First-principles data

At the DFT-LDA level, Pt3Ni5 (I-4m2) shows a magnetic moment of 0.52 Bohr magnetons per atom.
At the DFT (PBEsol) level, DyNiSb (F-43m, cubic) shows a magnetic moment of 1.65 Bohr magnetons per atom.
According to DFT (PBEsol), Rh7Ni2 (P-31m) has a magnetic moment of 0.04 Bohr magnetons per atom.
As measured, unstrained Fe2O3 (γ (maghemite), cubic) has a saturation moment per atom of 0.48 μB. According to r2SCAN meta-GGA, post-perovskite ferric oxide (+2.4% (010) biaxial strain, out-of-plane dimension fixed) has a magnetic moment of 2.00 Bohr magnetons per atom.
According to DFT (PBEsol), Zr2Fe3Co (P6_3/mmc, hexagonal) (in the Nb2Fe3Co lattice) has a magnetic moment of 0.21 Bohr magnetons per atom.
At the DFT (PBEsol) level, MnHg3Se4 (P-43m, cubic) (magnetic ordering: ferromagnetic) shows a magnetic moment of 0.62 Bohr magnetons per atom.
At the optB86b-vdW level, HfVSeTe3 (Pm) shows a magnetic moment of 0.22 Bohr magnetons per atom.
According to MS0, BaCo2Pb2 (I4/mmm, tetragonal) has a magnetic moment of 0.70 Bohr magnetons per atom.
At the r2SCAN meta-GGA level, CrPt6Sn (P4/mmm, tetragonal) shows a magnetic moment of 0.41 Bohr magnetons per atom.
At the r2SCAN+rVV10 level, VPtTe4 (P2/m, monoclinic) (in the TaPtTe4 lattice) shows a magnetic moment of 0.29 Bohr magnetons per atom.
At the LAK level, SrCrF4 (I4/mcm, tetragonal) (magnetic moments reversed on every other (101) plane) shows a magnetic moment of 0.00 Bohr magnetons per atom.
According to DFT-LDA, Co7Pt (Fmm2, orthorhombic) has a magnetic moment of 1.43 Bohr magnetons per atom.
According to HSEsol, MgVBr6 (R-3) (+3% biaxial strain in the (0001) plane, other dimensions held) has a magnetic moment of 0.12 Bohr magnetons per atom.
According to DFT-LDA, CrCu7 (Fm-3m, cubic) has a magnetic moment of 0.49 Bohr magnetons per atom.
According to LDA (VWN), Cr2AgS4 (Fd-3m, cubic) (uudd state) has a magnetic moment of 0.00 Bohr magnetons per atom.
At the DFT (PBEsol) level, NaLi2CrO4 (I-42m, tetragonal) (at a pressure of 2.5 GPa) shows a magnetic moment of 0.12 Bohr magnetons per atom.
According to LAK, CsTiSe2 (C2/c, monoclinic) (under biaxial strain of -1% in the (100) plane) has a magnetic moment of 0.25 Bohr magnetons per atom.
According to DFT-LDA, CrPt5 (P4/mmm, tetragonal) has a magnetic moment of 0.00 Bohr magnetons per atom.
According to rMGGAC, W2VS4Te2 (P3m1) has a magnetic moment of 0.11 Bohr magnetons per atom.
According to r2SCAN meta-GGA, PuTl3 (Pm-3m, cubic) has a magnetic moment of 0.00 Bohr magnetons per atom.
At the DFT (PBEsol) level, ScNi5 (P6/mmm, hexagonal) (shear strain of +2.25% between the [1-100] and [11-20] directions) shows a magnetic moment of 0.21 Bohr magnetons per atom.
According to v2-sregTM, NaFeAs2O6 (R3, rhombohedral) (remark: not the ground state) has a magnetic moment of 0.50 Bohr magnetons per atom.
According to WC, Fe3Pt2PdNi6 (Pmm2, orthorhombic) has a magnetic moment of 1.17 Bohr magnetons per atom.
According to DFT (PBEsol), MoRu4Ge3 (I4/mmm, tetragonal) has a magnetic moment of 0.18 Bohr magnetons per atom.
Measurements on MnNiF6 (R-3) find a saturation moment per atom of 0.569 μB (LiSbF6 type, 4.2 K, magnetization vs 1/H). At the HSE06 hybrid DFT level, MnNiF6 (R-3, rhombohedral) shows a magnetic moment of 0.62 Bohr magnetons per atom.
At the HSE06 hybrid DFT level, FeTiO3 (iron(II) titanate) (Pnma, orthorhombic) (in the CdTiO3 lattice) shows a magnetic moment of 0.80 Bohr magnetons per atom.
At the HSE03 level, Mn3ZnGe2 (P6/mmm, hexagonal) shows a magnetic moment of 1.45 Bohr magnetons per atom.
At the r2SCAN meta-GGA level, C26H12Br4FeO2S12 (C2/c) (+2% biaxial strain in the (001) plane, other dimensions held) shows a magnetic moment of 0.09 Bohr magnetons per atom.
According to DFT-LDA, FeIr4In3 (P4/mmm, tetragonal) (under biaxial strain of -1.2% in the (001) plane) has a magnetic moment of 0.48 Bohr magnetons per atom.
At the HSE06 hybrid DFT level, Gd2NBi (P4/nmm, tetragonal) shows a magnetic moment of 3.50 Bohr magnetons per atom.
According to r2SCAN meta-GGA, Cs2MgCoAg2S4 (C222, orthorhombic) has a magnetic moment of 0.30 Bohr magnetons per atom.
At the r2SCAN meta-GGA level, Mn2InGe (P4/mmm) (remark: doubtful: it relaxed to a cell whose proportions differ from the given one's by over 8%) shows a magnetic moment of 1.89 Bohr magnetons per atom.